Simulation summary

Calculations on C2H12B2N2 (P21/c) with rVV10 (remark: doubtful) yield a mean electron effective mass of 1.36 m_e.
Calculations on bcc niobium ((110) plane strained biaxially by +0.8%) with DFT (PBEsol) (remark: doubtful: two programs disagree under PBEsol) yield a refractive index at 589 nm of 2.923. When unstrained Nb (Im-3m) is measured, the refractive index is 2.89 (at 506 nm).
Calculations on manganese niobate (MnNb2O6) (P42/mnm) with HSE12 yield a net magnetic moment of 0.56 μB/atom.
Calculations on TiSnNbS6 (P-31c) with MS-PBEl (remark: doubtful: it includes the strain energy of another functional's geometry) yield a formation energy of -0.79 eV/atom.
With DFT (PBEsol), we obtain for Hf3Bi2Sb (Cmcm) a volume of 23.3 Å³/atom.
With vdW-DF2, we obtain for BaCaIn2Bi4 (Imma) (keeping the BaCaMg2Bi4 lattice) (remark: doubtful) a density of states within about 0.4 eV of the Fermi level of 0.606 states/eV per atom.
With DFT-LDA, we obtain for Cd3Zn5S4Se4 (P3m1) a calculated smallest direct gap of 0.664 eV.
Calculations on Mn2PdFe9 (P4/mmm) with vdW-DF2 yield a calculated band gap of 0.00 eV.